1. SrSiO3 (space group P-1): HSEsol total magnetic moment per atom 0.00 μB per atom
2. zeta-Ti₄N₃: r2SCAN+rVV10 elongation of the Wulff shape 1.03, flatness of the minimum-surface-energy crystal shape 1, Wulff area fraction of the main facet family 85 %, ⟨γ⟩_Wulff 2.063 J/m², formation energy of a 5-nanometer particle -1.619 eV/atom, Wulff crystal sphericity 0.83
3. Ti8C3N4 (space group C2/m): r2SCAN calculated density 5.08 g/cm^3, energy above the convex hull of competing phases 26 meV/atom, cohesive energy per atom 6.80 eV/atom, total density of states (TDOS) at E_F 0.26 per eV per atom
4. hexagonal InGaO₃ (space group P6₃/mmc): derived from HSE06, and from the study of doping limits (r2SCAN+rVV10, against HSE06's band edges) energy span from the hole-doping limit to the electron-doping limit 3.83 eV